When a Pt-for-Pd substitution (site 3 of 3) in Pd₅Sn (space group C2/m) (1 in 30) is calculated with PBEsol, the DOS within ~0.4 eV of EF is 0.818 states/eV per atom.
When a Pd-for-Pt substitution (next to 8 Ag and 4 Pt) in Pt₅Ag₆ (space group Cm) (1 in 15) is calculated with SG4, the DOS within ~0.4 eV of EF is 0.573 states/eV per atom.
We ran PBEsol on Mn substituting for Co (site 2 of 3) in Ti3IrCo2 (space group P-3m1) (1 in 12) and found that its DOS within ~0.4 eV of EF is 0.923 states/eV per atom, its spin polarization ratio near the Fermi energy is 14.32 %, its net magnetic moment of the simulation cell (spin only) is 12.84 Bohr magnetons and its maximum spin magnetic moment on a single atom is 1.152 Bohr magnetons.
When W2RuB2 (space group P4/mbm) is calculated with PBEsol, the DOS within ~0.4 eV of EF is 0.574 states/eV per atom.